LaYO$_{2}$Te (I4mm) by DFT (PBEsol) → electron effective mass m* 5.10 mₑ
Rb2YScS4 (P2/m) by vdW-DF2 (remark: doubtful) → electron effective mass m* 0.80 mₑ
Sr$_{2}$YBiO$_{6}$ (C2/m) by r²SCAN+D3(BJ) → electron effective mass m* 0.52 mₑ
NaAg$_{2}$BiBrCl$_{5}$ (P1) by TM → electron effective mass m* 1.05 mₑ
CsKWO$_{2}$F$_{4}$ (Cm) by DFT (LDA) (remark: doubtful) → electron effective mass m* 5.55 mₑ
Y$_{2}$AlGaO$_{6}$ (P2$_{1}$/c) by HISS → electron effective mass m* 0.52 mₑ
Hf$_{2}$Sn$_{3}$S$_{4}$Se$_{6}$ (P3m1) by BEEF-vdW → electron effective mass m* 0.54 mₑ
Bi2OTe2 (C2/m) by r²SCAN+D3(BJ) → electron effective mass m* 0.20 mₑ
RbAu3Te2 (P-3m1) by WC → electron effective mass m* 0.52 mₑ
Cs$_{2}$KCoH$_{6}$ (Fm-3m) by hybrid DFT (HSE06) → electron effective mass m* 1.06 mₑ
Na4Br3I (Pm-3m) by DFT (r2SCAN) → electron effective mass m* 0.32 mₑ
Cs$_{5}$AuSOSe (P4mm) by HLE16 → electron effective mass m* 0.58 mₑ